Calculations on an In atom (bonded to 6 O; to 7 O without the defect; 2.39 Å from the defect) at an O vacancy (charge +2; the missing O was bonded to 1 In and 2 Ga; nearest metals In at 2.4 Å, Ga at 2.4 Å, Zn at 2.7 Å, Zn at 2.8 Å and Zn at 3.0 Å) in a-InGaZnO (In:Ga:Zn = 1:2:1) with DFT-r2SCAN (remark: not checked against measurements; a learned potential made the glass; without the cell's charged background, about 0.2 eV higher per unit of positive charge; with the core hole its sign may differ) yield an initial-state In 1s core-level shift (CLS) from the mean In binding energy in the defect-free film of 0.06 eV and an initial-state chemical shift of the In 1s XPS binding energy from the same atom's defect-free value of 0.06 eV.
Calculations on Nb at the (11-22)[1-100] symmetric tilt grain boundary in hcp Ru (one solute atom per 0.95 nm²) with DFT-PBEsol (remark: only its sign in r2SCAN was checked against measurements) yield a Rice-Wang change in cleavage work per impurity atom (negative when embrittling), impurity at its minimum-energy site on either cleaved surface of -0.16 eV.
Calculations on a pair made of Zr replacing La and N replacing O in A-type lanthana (charge +1, spin 1/2, on the O site with 6 La at a mean 2.73 Å, about C1 symmetry, nucleus: N with 1 Zr at 2.34 Å, 5 La at 2.64 to 3.26 Å and 1 O at 2.65 Å, part of the defect and with the most spin) with PBEsol on HSE06 geometries (remark: this charge is never the stable one) yield a ¹⁴N isotropic hyperfine coupling constant of 15.8 MHz, a ¹⁴N anisotropic hyperfine constant b (A∥ = a + 2b) of 31.9 MHz, a ¹⁴N nuclear quadrupole coupling constant of 5.10 MHz and a spin density integrated over the atom's Voronoi cell of 0.775 electrons.
With LAK on r²SCAN geometries, we obtain for a Zn atom (neighbours O at 1.94, 2.02, 2.03, 2.06 and 2.29 Å; nearest metal Zn at 2.97 Å; 2.92 Å from the defect) at interstitial H (charge +1; as a hydroxyl; nearest metals Zn at 2.3 Å, Zn at 2.5 Å, In at 2.7 Å, In at 2.7 Å and In at 2.7 Å) in amorphous In-Zn oxide (In:Zn = 1:2) (remark: such values missed their lab check; a learned potential made the glass; the sign means little, as η is near 1) a QCC C_Q for Zn-67 of -12.9 MHz and an electric field gradient asymmetry parameter of 0.98.
Calculations on an O atom (bonded to 1 Ga and 3 Zn; 3.02 Å from the defect) at an O vacancy holding one H (charge -1; as H on metal; the missing O was bonded to 2 In, 1 Ga and 1 Zn; nearest metals In at 2.0 Å, In at 2.2 Å, Zn at 2.5 Å, Ga at 3.0 Å and Zn at 3.1 Å) in a-InGaZnO (In:Ga:Zn = 2:1:3) with HSE06 on r²SCAN geometries (remark: such values missed their lab check; a learned potential made the glass; metals trap two of the electrons, and in HSE06 such forms are almost never as stable as charge +1) yield an electric quadrupole coupling constant C_Q of the O-17 nucleus of 4.30 MHz.
With RPBE on rescaled rev-vdW-DF2 geometries, we obtain for bulkward diffusion of H at Co(0001) (ferromagnetic) (the most weakly bound atom of an adsorbed layer of 10.5 H atoms/nm² (5 per cell), with the others left on the surface, from its most stable site up to 2.15 Å deep to that 2.15 to 4.3 Å deep) (remark: not checked against measurements) an Ea (overall, without ZPE) of 0.59 eV.
With DFT-HSE06, we obtain for H_i near the o-Hf0.5Zr0.5O2(100)/a-SiO2 interface (6.4 Å into the amorphous SiO2 from interface 1, bonded to 1 O at charge +1, bonded to 1 Si at charge -1, Fermi level at the VBM of orthorhombic Hf0.5Zr0.5O2, against H2 molecules) (remark: one site in one model; its depth differs with its charge; not checked against measurements) a ΔEf, charge state -1 of 6.10 eV.
With one-shot HSE06 on r²SCAN+rVV10 orbitals and geometries, we obtain for a t-ZrO2 (101) slab in vacuum (P42/nmc, 6 cation layers) (indexed on a 3.6 × 3.6 × 5.2 Å cell, bare, doped with 1 Ba for Zr and 1 O vacancy per 45 Å² cell, dopants in the outermost cation layer) (remark: not checked against measurements; the k-mesh can miss a band edge) a vacuum level on the side nearer the dopants minus the valence band edge energy of 6.45 eV, an ionization potential on the side away from the dopants of 7.69 eV, a depth of the conduction band minimum below the vacuum level of the face near the dopants of 1.16 eV, an EEA at the face opposite the dopant side of 2.40 eV and a calculated bandgap (counting any surface states) of 5.29 eV.
With rev-vdW-DF2, we obtain for the reaction SiH3N(CH3)2* → N(CH3)2* + SiH3* on Si-terminated IrSi(011) (axes b < a < c) precovered with 5.1 F per nm² (1.57 nm² cell) (remark: this method missed its lab check on clean surfaces' barriers; the surface itself rearranges; only an estimate, as no saddle converged; the clean surface's value is doubtful) a TS energy shift, covered minus clean surface, gas-referenced of 0.98 eV.
Calculations on a single Co adatom on Al(110) with transition-state theory on PBEsol with r²SCAN+rVV10's prefactor (remark: the same calculation in r2SCAN+rVV10 missed its lab check on barriers; the adatom is metastable, as it's lower once it enters or rearranges the surface; the prefactor is assumed, and may be tenfold off) yield an adatom-surface atom exchange rate per path at 25 °C of 840000 s⁻¹, an adatom-surface atom exchange rate per path at 100 °C of 2e+07 s⁻¹, an adatom-surface atom exchange rate per path at 250 °C of 7.6e+08 s⁻¹ and an adatom-surface atom exchange rate per path at 400 °C of 5.7e+09 s⁻¹.
Calculations on a Co atom (bonded to 7 C, and to Si of the surface) of intact adsorbed CoCp(CO)2 on clean (0001) surface of β-Si3N4 (coverage 0.67 per nm²) with r²SCAN+rVV10 (remark: the surface is metastable, as it has a lower form) yield a length of the shortest cobalt–carbon bond of 1.83 Å, a maximum Co–C bond length of 2.10 Å, a Co–Si bond length to the surface of 2.19 Å and a z coordinate relative to the highest non-hydrogen atom of the slab without adsorbate of 1.6 Å.
Calculations on a pair made of Sn replacing Hf and Si replacing Hf in monoclinic hafnia (charge -1, spin 1/2, about C1 symmetry, nucleus: O with 3 Hf at 2.14 to 2.27 Å and 1 Sn at 2.33 Å, 2.33 Å from the atom with the most spin) with DFT-HSE06 (remark: this charge is never the stable one) yield a ¹⁷O A-tensor eigenvalue of smallest magnitude of -58.4 MHz, a principal component of A(¹⁷O) with the second-largest magnitude of -58.5 MHz, a principal component of A(¹⁷O) with the largest absolute value of -100 MHz and an A_iso^core(¹⁷O) of 10.8 MHz.
With LAK on r²SCAN geometries, we obtain for a Ga atom (bonded to 5 O at 1.87 to 1.96 Å) in amorphous InGaO_x (In/Ga = 1/5) (defect-free, quenched sample 3) (remark: such values missed their lab check; a learned potential made the glass) a ⁷¹Ga QCC (C_Q) of -17.2 MHz.
With DFT-r2SCAN, we obtain for interfacial Ge in the Rh(111)/Si3N4(0001) coincidence interface (beta polymorph of Si3N4) (substituting for Rh 1.1 Å from the interface plane, one solute atom per 1.56 nm², matched at 25:3 surface cells, rotated by 30°, Si3N4 strained by 2% and 2%) (remark: not checked against measurements; an idealized interface, with no sites tried inside the Si3N4) a segregation energy ΔE_seg from a bulk Rh substitutional site (negative if bound) of -0.89 eV.
With DFT-PBEsol, we obtain for F diffusion along the Σ17 (530)[001] symmetric tilt grain boundary in bcc Mo (remark: the same calculation in r2SCAN missed its lab check) an energy of substitutional F relative to the lowest-energy F configuration there of 0.02 eV and an energy of the F interstitial relative to the lowest-energy F configuration there of 0.00 eV.
With DFT-HSE06, we obtain for O on a lattice site in diamond cubic silicon (Fd-3m) (net spin 1 μB at charge +1 and 0 μB at charge 0) (remark: it has rearranged away from the named sites; a lower electronic state was found; other motions may carry the capture; one vibration describes it poorly; from an extrapolated curve; such barriers missed their lab check, and real ones can be far lower) an activation barrier for capture of an electron at charge +1, Marcus model of 0.15 eV.
With LAK on r²SCAN geometries, we obtain for a Zn atom (neighbours O at 1.93, 1.94 and 2.01 Å; nearest metal Ga at 2.71 Å; 2.25 Å from the defect) at an O vacancy holding one H (charge 0; as H on metal; the missing O was bonded to 1 In, 1 Ga and 1 Zn; nearest metals Ga at 1.3 Å, Zn at 2.2 Å, In at 2.3 Å, In at 3.1 Å and Ga at 3.5 Å) in a-InGaZnO4 (cooling rate 270 K/ps) (remark: not checked against measurements; a learned potential made the glass; it may ionize in a larger cell; the isotropic part lacks core polarization; this form is never the stable one in HSE06) a zinc-67 isotropic hyperfine constant of 107 MHz, a smallest-magnitude ⁶⁷Zn A-tensor principal component of 96.0 MHz, a ⁶⁷Zn hyperfine principal value (intermediate in magnitude) of 100 MHz and a zinc-67 principal hyperfine parameter A of largest magnitude of 125 MHz.
Calculations on Li replacing Al in corundum (aluminum oxide) (net spin 1 μB at charge +1 and 0 μB at charge 0) with DD-r²SCAN yield a configuration-coordinate difference ΔQ between the q = +1 and q = 0 equilibrium geometries of 1.65 amu^½ Å and a maximum ionic displacement between the +1 and 0 charge states of 0.16 Å.
Calculations on Na/F co-doped BaTiO3 perovskite (1 Na replacing Ba and 1 F replacing O per 8 f.u.) (lowest arrangement found, stress-free, space group P1, pseudocubic axes a ≤ b ≤ c) with r²SCAN+rVV10 (remark: not checked against measurements; functionals give different space groups) yield a lattice parameter a of 3.942 Å, a b-axis lattice constant of 3.990 Å, a c-axis length of 4.048 Å, a unit-cell volume per formula unit (V/Z) of 63.67 Å^3, an average cation–anion–cation bond angle between linked octahedra of 172.2 degrees and a greatest deviation of any interaxial angle from 90° of 0.2 degrees.
With PBE0-D3(BJ)/SMD//B3LYP-D4, we obtain for the aqueous cleavage of the Hf-O bond of Hf(OH)3-OAl(OH)2(H2O) (a cluster model of doped or mixed HfO2) by H2O2 (keeping its O-O bond) (3 further explicit waters, etchant at 1 mol/L, an alternative to the lowest path found, a path on which the metal first binds the new group) (remark: this method missed its lab check; the metal has fewer neighbors than in many solids, so may react far more easily than its film; the metal may hold too few waters; ωB97M-V's barriers on metals are below measured ones; forms with a further bridge, which can be much lower, were left out) a Gibbs free energy barrier at 25 °C (largest rise from the reactants or any preceding minimum) of 57.5 kJ mol⁻¹.
With HISS, we obtain for a vacancy of Ga in zinc-blende GaP (F-43m) (net spin 3 μB at charge 0 and 2 μB at charge -1) (remark: the spin is unsure) a configuration-coordinate difference ΔQ between the q = 0 and q = -1 equilibrium geometries of 3.39 amu^½ Å and a maximum ionic displacement between the 0 and -1 charge states of 0.25 Å.
Calculations on the gas-phase abstraction SiHCl3 + GeH3 → SiHCl2 + GeH3Cl with ωB97X-D3(BJ) yield an entropy of activation at 298 K and 1 bar (doublet pathway, from separated reactants) of -116.2 J/(mol K) and a zero-point energy of the doublet transition state relative to the separated reactants of 1.4 kJ mol⁻¹.
Calculations on the V_N–Cl complex in vanadium mononitride (P-6m2) with DFT-r2SCAN (remark: not checked against measurements; the lowest interstitial has a host atom off its site, which may take a high barrier to reach; in the undisturbed crystal it would dissolve less, bind to vacancies much more strongly and perhaps move faster; the small cell strains the interstitial, raising its energy) yield a base-10 logarithm of the number of vacancies per host atom needed to bind half of the chlorine atoms at 100 °C of -110.7, a base-10 logarithm of the number of vacancies per host atom needed to bind half of the chlorine atoms at 400 °C of -61.1 and a base-10 logarithm of the number of vacancies per host atom needed to bind half of the chlorine atoms at 800 °C of -38.1.
Calculations on an interstitial Fe atom in luzonite-type Ga0.75Al0.25As (an ordered alloy) with DFT-HSE06 (remark: a lower state may be missing; a charge may not be stable; this method missed its lab check on levels) yield a no-phonon line energy for electron trapping by the defect in charge state +2 of 1.44 eV, an E_rel (e⁻ capture at q = +2) of 0.31 eV, a free-to-bound emission peak (radiative electron capture, initial q = +2) of 1.13 eV and a PL band width W(300 K) for electron capture by the +2 state of 0.30 eV.
Calculations on three-step thermal ALD cycle (Ni(iPr-amd)2 / Al(CH3)3 / H2) depositing Ni2Al3 on Al-terminated Ni2Al3(10-11) (doses: 10 Pa for 2 s then 100 Pa for 10 s then 100 Pa for 10 s, with 5 s purges, iPr-amd: N,N'-diisopropylacetamidinate) with a mean-field microkinetic model on r²SCAN+rVV10//rev-vdW-DF2 (worse than guessing on published processes) (remark: this model missed its lab check; the precursor already loosens a ligand as it lands; the model has no sink for the precursor's carbon, so any that stays limits growth; saturation is unsure, as dense layers rebuild the surface; the cycles deposit an excess of the co-reactant's metal, with solid C favoured; the co-reactant alone keeps depositing its own metal) yield a net per-cycle Al growth at 400 °C of 69 atoms/nm² and a net per-cycle Ni growth at 400 °C of 0.00 atoms/nm².
Calculations on the reaction O-H* + ZrCp(NMe2)3 → O-Zr(C5H5)(NMe2)2* + HNMe2 (first ligand exchange) on hydroxylated monoclinic ZrO2(-111), with 2.3 terminal OH, 2.3 bridging OH and 2.3 H2O per nm² (1.33 nm² cell) with transition-state theory on ωB97M-V//r²SCAN+rVV10 (remark: r2SCAN+rVV10 missed its lab check on barriers; a lower path may exist) yield a log10 k_ads→TS (k in s⁻¹) at 100 °C of 11.0, a log10 k_ads→TS (k in s⁻¹) at 200 °C of 11.5, a log10 k_ads→TS (k in s⁻¹) at 300 °C of 11.8 and a log10 k_ads→TS (k in s⁻¹) at 400 °C of 12.1.
With r²SCAN ΔSCF, we obtain for a pair made of Hf replacing Y and Ge replacing Y in bixbyite yttria (charge 0, on the Y site with 6 O at 2.28 Å and the Y site with 6 O at 2.25 to 2.33 Å, atom: Ge with 3 O at 2.00 to 2.05 Å, part of the defect) (remark: such values missed their lab check) a ΔEB(Ge 2p) relative to Ge_Y (q = +1) of -1.58 eV, an initial-state contribution to the Ge 2p core-level shift relative to substitutional Ge on the Y site in charge state +1 of -1.47 eV and a final-state contribution to the Ge 2p core-level shift relative to Ge on the Y site in charge state +1 of -0.11 eV.
With HISS, we obtain for a Si DB backed by three O atoms near the Si0.75Ge0.25(110)/SiO2 interface, Si0.75Ge0.25 strained to Si (4.3 Å into the amorphous SiO2 from interface 2, total charge 0, reaction: Si• + HCl → Si-Cl + H) (remark: one path at one site in one model; an end point may not be fully relaxed; not checked against measurements) an energy change of the reaction (products minus reactants) of -0.94 eV.
With PBEsol on r²SCAN geometries, we obtain for lanthanum interstitial in amorphous TaC (relaxed from the largest voids, mean over sites) (remark: the same calculation in r2SCAN missed its lab check; a learned potential made the glass; an estimate, as the glass settled further at some sites; some hops end in hardly any well; the glass settled further at some sites; other atoms move most in some hops; some hops don't start from their lowest state; single hops understate the barrier to diffusion) a solution energy at the saddle point of the lowest-barrier hop, relative to bulk La of 1.58 eV.
With DFT-r2SCAN, we obtain for an O atom (bonded to 3 Ga and 1 Zn; to 3 Ga without the defect; 3.30 Å from the defect) at interstitial H (charge +1; as a hydroxyl; nearest metals Ga at 2.4 Å, Zn at 2.5 Å, Ga at 3.1 Å, Ga at 3.2 Å and Ga at 3.3 Å) in a-InGaZnO (In:Ga:Zn = 1:4:1) (remark: such values missed their lab check; a learned potential made the glass; includes a lasting rearrangement of the glass) an electric quadrupole coupling constant C_Q of the O-17 nucleus of 3.78 MHz and an electric field gradient asymmetry parameter of 0.72.
Calculations on diffusion of oxygen in bulk iridium with rev-vdW-DF2 (remark: the same calculation in r2SCAN missed its lab check) yield an E_mig (interstitial O) of 2.28 eV.
With optB88-vdW//rev-vdW-DF2, we obtain for HN(CH3)2* → N(CH3)2* + H* on η2-CuAl(001) (Al/Cu-terminated, axis convention b < c < a) (remark: the same calculation in rev-vdW-DF2 missed its lab check) an activation energy from the adsorbed reactant of 0.92 eV and an apparent activation barrier, referenced to the gas-phase reactant of -0.54 eV.